Calculated properties

Within r²SCAN, Sc$_{2}$IrZn (space group P4/mmm, no. 123) is found to have a field gradient Vzz (Ir) of -6.92 ×10²¹ V/m² and a field gradient's asymmetry (Ir) of 0.00.
TiFe$_{5}$ (space group Cmmm, no. 65) was studied in r²SCAN+SOC, where its magnetic anisotropy constant equals 0.27 MJ/m³, its magnetic anisotropy energy equals 0.025 meV per magnetic atom, its magnetic anisotropy field equals 0.41 T, its magnetic hardness parameter equals 0.35 and its bound on the energy product equals 408 kJ/m³.
Within r²SCAN, the 193Ir Mössbauer parameters of Y$_{3}$Rh$_{2}$Ir (space group P4/mmm, no. 123) is found to have a quadrupole splitting (Ir) of 0.26 mm/s, a field gradient Vzz (Ir) of 1.67 ×10²¹ V/m² and a field gradient's asymmetry (Ir) of 0.00.
Within r²SCAN+SOC, holes in the valence band of La$_{2}$AlN$_{3}$ (space group C2/c, no. 15) is found to have a highest power factor over relaxation time (600 K) of 27 ×10¹⁰ W/(m K² s) and a highest power factor over relaxation time (900 K) of 33 ×10¹⁰ W/(m K² s).
V2Ni3Ir4 (space group C2/m) was studied in r²SCAN+SOC, where its orbital moments (spins along [−0.80 0 1], V) equals -0.008 μB and its orbital moments (spins along [1 0 0.93], V) equals -0.006 μB.
Zr$_{8}$Rh$_{3}$Ag (space group P4/mmm, no. 123) was studied in r²SCAN, where its electrons outside the atoms per formula unit equals 0.38.
Within r²SCAN+rVV10, Imma BaAg2(011) on I-42d SiO2(100) (remark: this method failed a lab check: work of separation) is found to have a work of separation of 1.24 J/m².
Within r²SCAN with HSE06 band edges, a substitutional carbon impurity at the oxygen site in BaSb$_{2}$O$_{6}$ (barium antimonate) (space group P$\bar{3}$1m, no. 162) is found to have a transition level above valence band (+4/+2) of 1.07 eV and a transition level below conduction band (+4/+2) of 3.76 eV.
Within r²SCAN with HSE06 band edges, Mn on Al's site in Al2S3 (space group I41/amd) (site 8e at 0 0.25 0.2, in the growth that favours it most) (remark: further charges may be stable) is found to have a formation energy with Fermi level at valence band top (charge -1) of 1.35 eV.
Within r²SCAN, LiHgInF6 (space group P42nm) is found to have a quadrupole coupling size (Hg) of 116 MHz and a highest NQR line (Hg) of 58.8 MHz.
Within HSE06+SOC, CdO (cadmium oxide) (space group P3m1, no. 156) is found to have a undoped Seebeck coefficient with scattering by density of states (600 K) of -850 μV/K and a undoped Seebeck coefficient with scattering by density of states (900 K) of -553 μV/K.
BaYCr$_{2}$O$_{8}$ (space group C2, no. 5) was studied in r²SCAN+U, where its energy above hull equals 86 meV/atom and its density equals 3.69 g/cm³.
Within r²SCAN with HSE06 band edges, a substitutional niobium impurity at the zirconium site in ZrP$_{2}$O$_{7}$ (zirconium pyrophosphate) (space group Pnnm, no. 58) (at the chemical potential limit most favorable to the defect) (remark: The perfect crystal gains by a distortion that a defect or a carrier set off in another calculation, so it is probably unstable at 0 K, and these numbers are for the undistorted form) is found to have a formation energy with Fermi level at valence band top (charge +1) of -3.34 eV, a formation energy with Fermi level at valence band top (charge 0) of 0.57 eV, a formation energy with Fermi level at valence band top (charge -1) of 5.72 eV and a formation energy with Fermi level at valence band top (charge -2) of 12.29 eV.
LiCuO (space group I4/mmm, no. 139) was studied in r²SCAN, where its hole polaron mass equals 4.4 m_e.
Within r²SCAN+SOC, NiPt (space group Cmmm, no. 65) is found to have a magnetic anisotropy constant of 3.13 MJ/m³, a magnetic anisotropy energy of 0.52 meV per magnetic atom, a magnetic anisotropy field of 15 T, a magnetic hardness parameter of 3.82 and a bound on the energy product of 54 kJ/m³.
Within r²SCAN shifted to the HSE06 gap, Li2Cu2US4 (space group C2/m) is found to have a direct absorption at 589 nm of 10 per μm and an efficiency of an ideal solar cell 0.5 μm thick by direct absorption of 24.5 %.
Within r²SCAN, Na$_{2}$HgPdF$_{6}$ (space group P1, no. 1) is found to have a field gradient Vzz (Hg) of -34.4 ×10²¹ V/m², a field gradient's asymmetry (Hg) of 0.08, a quadrupole coupling size (Hg) of 322 MHz and a highest NQR line (Hg) of 161 MHz.
Within r²SCAN+SOC, Fe$_{3}$Pt$_{2}$ (space group I4/mmm, no. 139) is found to have an orbital moments (spins along c, Pt) of 0.087 μB and an orbital moments (spins along a, Pt) of 0.088 μB.
YSe$_{2}$ (yttrium diselenide) (space group P2$_{1}$/c, no. 14) was studied in r²SCAN shifted to the HSE06 gap, where its direct absorption at 589 nm equals 51 per μm.
Within GW (G0W0 from r²SCAN), A-type lanthanum oxide is found to have a calculated least direct gap of 5.77 eV, a calculated band gap with spin-orbit coupling of 5.57 eV and a calculated least direct gap with spin-orbit coupling of 5.76 eV. As measured, it has a band gap of 6.0 eV. As measured, La2O3 (C-form, Ia-3) has an optical gap of 5.6 eV (film, onset of strong absorption, UV absorption edge).
Within r²SCAN, Sc$_{3}$Pd$_{2}$ (space group P4/mmm, no. 123) is found to have an electrons outside the atoms per formula unit of 0.21.
Within r²SCAN+SOC, Ba$_{3}$SbBO$_{3}$ (space group P6$_{3}$/mmc, no. 194) is found to have a undoped conductivity over relaxation time (c, 900 K) of 0.00033 ×10¹⁸ per Ω m s.
CsCaP$_{3}$O$_{9}$ (space group Pnma, no. 62) (at T = 300 K) was studied in r²SCAN, where its frequency below which heat is carried (50%) equals 39 cm-1.
Within r²SCAN+SOC, Cd5OS4 (space group I-4m2) (remark: The undoped crystal's own electrons and holes change the coefficient by 10 μV/K or more up to 10¹⁸ per cm³ at 900 K, and the second set's often at heavier doping and lower temperature too. Those values hang on the gap, and on giving electrons and holes the same relaxation time. r2SCAN usually makes a gap too narrow. HSE06 gives these bands a gap of 1.73 eV) is found to have a undoped Seebeck coefficient with scattering by density of states (600 K) of -919 μV/K.
Cd$_{4}$TeSe$_{3}$ (space group R3m, no. 160) was studied in r²SCAN+rVV10 and r²SCAN, where its hole polaron mass equals 0.97 m_e.
Within r²SCAN, BaAu$_{2}$Zn$_{6}$ (space group P4/mmm, no. 123) is found to have a quadrupole coupling size (Au) of 141 MHz and a highest NQR line (Au) of 70.3 MHz.
Ag3InGa2Se6 (space group I-4) was studied in HSE06+SOC, where its undoped Seebeck coefficient (a, 600 K) equals -766 μV/K and its undoped Seebeck coefficient (c, 600 K) equals -745 μV/K.
Within r²SCAN with HSE06 band edges, a niobium antisite on the strontium site in Sr$_{2}$NbN$_{3}$ (space group C2/c, no. 15) (Wyckoff position 8f (0.23, 0.12, 0.42), at the chemical potential limit most favorable to the defect) is found to have a formation energy with Fermi level at valence band top (charge +1) of 0.39 eV.
Within GW (G0W0 from r²SCAN), Ag$_{2}$GeSeS$_{2}$ (space group Cmc2$_{1}$, no. 36) is found to have a calculated band gap of 1.65 eV.
Within r²SCAN, RaFeAsO (space group P4/nmm, no. 129) is found to have a spin polarisation of current of -10 %.
Within HSE06, a substitutional chlorine impurity at the sulfur site in InS (indium monosulfide) (space group Pnnm, no. 58) (remark: further charges may be stable) is found to have a transition level above valence band (+1/-1) of 2.10 eV and a transition level below conduction band (+1/-1) of 0.10 eV.
Within r²SCAN, Ru$_{4}$Rh$_{3}$Pt$_{2}$ (space group C2/m, no. 12) is found to have a field gradient Vzz (Pt) of 0.68 ×10²¹ V/m² and a field gradient's asymmetry (Pt) of 0.02.